Within MS1, a (001) slab of monoclinic Bi4 Pt2 Rh1 (C2/m) (18.2 Å film) (remark: doubtful: it includes the strain energy of another functional's geometry) is found to have a surface energy of 1.1 J/m². Within HISS, a (110) slab of tetragonal C1 Ge2 (I41/amd) (3.7 Å film) (remark: doubtful: it includes the strain energy of another functional's geometry) is found to have a surface energy of 1.8 J/m². Within r²SCAN+rVV10, a (11-20) slab of hexagonal As1 La1 Pt1 (P-6m2) (10.8 Å film) (remark: doubtful: it includes the strain energy of another functional's geometry) is found to have a surface energy of 1.4 J/m². Within HSE06, a (110) slab of cubic Mo1 Pd1 Ti1 Zr1 (F-43m) (6.8 Å film) (remark: doubtful: it includes the strain energy of another functional's geometry) is found to have a surface energy of 2.2 J/m². Within SevenNet-l3i5 (machine-learned potential), a (100) slab of orthorhombic Mg3 O4 Zn1 (Imm2) (3.5 Å film) is found to have a surface energy of 1.1 J/m². The (001) surface of Ni4AgS8 (F-43m) (4.8 Å film) was studied in MS-B86bl (remark: doubtful: it includes the strain energy of another functional's geometry), where its surface energy equals 0.2 J/m². A (110) slab of MoSi2-type Zr2Cu (9.0 Å film) was studied in PET-MAD-S 1.6 (machine-learned potential), where its surface energy equals 1.9 J/m². A (001) slab of monoclinic F3 Nb2 O2 (C2/c) (5.4 Å film) was studied in r²SCAN+rVV10, where its surface energy equals 1.4 J/m².